First-principles data

compound  space group  system  functional  remark  result
Cu2CdSiSe2S2  C2, No. 5  p-type transport  HSE06 + spin-orbit coupling  -  maximum S²σ/τ at 300 K for abs(S) ≥ 100 μV/K 13 ×10¹⁰ W/(m K² s)
ordered Mg0.5Zn0.5Se  P-4m2, No. 115  at T = 300 K  r2SCAN+rVV10  -  upper cut-off frequency enclosing 50% of the integrated spectral thermal conductivity κ(ω) 47 1/cm; upper cut-off frequency enclosing 90% of the integrated spectral thermal conductivity κ(ω) 96 1/cm
MgInGaSe4  I-4, No. 82  -  r2SCAN+rVV10  -  average phonon frequency of the Mg atoms 246 1/cm; average phonon frequency of the In atoms 126 1/cm; average phonon frequency of the Ga atoms 177 1/cm; average phonon frequency of the Se atoms 145 1/cm
Y2ZnSe4  Fd-3m  electrons  r2SCAN + spin-orbit coupling  The undoped crystal's own electrons and holes change the coefficient by 10 μV/K or more up to 10¹⁸ per cm³ at 600 K and up to 10¹⁹ at 900 K, and the second set's often at heavier doping and lower temperature too. Those values hang on the gap, and on giving electrons and holes the same relaxation time. r2SCAN usually makes a gap too narrow. HSE06 gives these bands a gap of 0.91 eV  S (300 K, doping 1e+18 cm⁻³) -292 uV/K; S (300 K, doping 1e+19 cm⁻³) -122 uV/K; S (300 K, doping 1e+20 cm⁻³) -35 uV/K
Ba8ZrTi7O24  I4mm, No. 107  p-type transport  HSE06 + spin-orbit coupling  -  S (600 K, doping 1e+18 cm⁻³) 712 uV/K; S (600 K, doping 1e+19 cm⁻³) 514 uV/K; S (600 K, doping 1e+20 cm⁻³) 316 uV/K; S (600 K, doping 1e+21 cm⁻³) 126 uV/K
alpha-potassium erbium tungstate  -  -  r2SCAN meta-GGA  without LO-TO splitting  highest phonon wavenumber at q = 0 (without LO–TO splitting) 941 1/cm
SnGeO4  I41md  -  r2SCAN meta-GGA  without LO-TO splitting  highest phonon wavenumber at q = 0 (without LO–TO splitting) 831 1/cm
Na3Li3Sc2F12  Ia-3d  -  r2SCAN meta-GGA  -  root-mean-square displacement of Na along one axis at 298 K 0.134 Å; root-mean-square displacement of Li along one axis at 298 K 0.121 Å; root-mean-square displacement of Sc along one axis at 298 K 0.097 Å; root-mean-square displacement of F along one axis at 298 K 0.125 Å
Y5Ge4  Cmce, No. 64  -  r2SCAN meta-GGA  -  superconducting critical temperature T_c at μ* = 0.10 1.7 K; superconducting critical temperature T_c at μ* = 0.16 0.53 K
ordered Hf0.875Zr0.125O2  P-1, No. 2  p-type transport  r2SCAN + spin-orbit coupling  -  S (900 K, doping 1e+18 cm⁻³) 775 uV/K; S (900 K, doping 1e+19 cm⁻³) 577 uV/K; S (900 K, doping 1e+20 cm⁻³) 378 uV/K; S (900 K, doping 1e+21 cm⁻³) 181 uV/K
NiP2TeO8  P-1, No. 2  -  HSE06 hybrid DFT  -  ion-clamped dielectric constant 3.08; n 1.76; Δn 0.128; optical reflectivity at photon energies below E_g 0.075; α_el 15.7 Å³ per formula unit
Ca2GeSiN4  I-4, No. 82  -  r2SCAN meta-GGA  -  average volume per atom 13 Å^3/atom